Computed values

hafnium(IV) oxide (HfO2) [Pca21, orthorhombic], vacant oxygen site, 4-fold Hf-coordinated O site, mean distance 2.18 Å, total magnetic moment 1 μB for q = +1 and 0 μB for q = 0, metastable configuration for q = +1; HISS (remark: such barriers missed their lab check, and real ones can be far lower); classical e⁻ capture barrier (CCD curve crossing, q_initial = +1): 0.49 eV; Marcus activation energy for electron capture by the defect in charge state +1: 0.42 eV
Si(001)-(2×1):H, reaction SiCl2(g) + H* → SiHCl2* (insertion in a surface bond) at a surface Ge atom next to Ge, surface supercell of 2.36 nm²; transition-state theory on ωB97M-V//r2SCAN+rVV10 (remark: not checked against measurements); log₁₀ of the rate of crossing the barrier from the gas, per free site, in s⁻¹, at p = 1 Torr and T = 400 °C: -1.1; log₁₀ of the rate of crossing the barrier from the gas, per free site, in s⁻¹, at p = 1 Torr and T = 600 °C: -0.4; log₁₀ of the rate of crossing the barrier from the gas, per free site, in s⁻¹, at p = 1 Torr and T = 800 °C: 0.0; log₁₀ of the rate of crossing the barrier from the gas, per free site, in s⁻¹, at p = 1 Torr and T = 1000 °C: 0.4; log10 of the rate coefficient in s⁻¹ for crossing the barrier out of the adsorbed state at 400 °C: 6.9; log10 of the rate coefficient in s⁻¹ for crossing the barrier out of the adsorbed state at 600 °C: 8.3
(100) HfF4 surface, reaction Hf* + F* + Sn(acac)2(g) → Hf(acac)* + SnF(acac)(g) at a top Hf atom (originally bonded to 6 F), cell area 1.52 nm²; rev-vdW-DF2//r2SCAN+rVV10 (remark: not checked against measurements); ligand-uptake reaction energy: -1.26 eV
non-crystalline In–Ga–Zn oxide with [In]:[Ga]:[Zn] = 3:1:2, O atom (bonded to 2 In and 2 Zn at 1.89 to 2.64 Å), no defects, quench #7; LAK on r2SCAN geometries (remark: such values missed their lab check; a learned potential made the glass; the sign means little, as η is near 1); ¹⁷O quadrupole coupling C_Q (eQV_zz/h): 1.43 MHz